Computed values

r2SCAN gives CaRh2O6 (P-31m) (remark: doubtful) an elastic stiffness c44 of 38.30 GPa, a Poisson's ratio from the Hill-averaged bulk and shear moduli of 0.374, a longitudinal wave velocity of the polycrystalline aggregate of 5.483 km/s, a transverse wave speed c_T in a polycrystalline solid of 2.456 km/s and a Debye temperature from elastic constants of 354.2 K.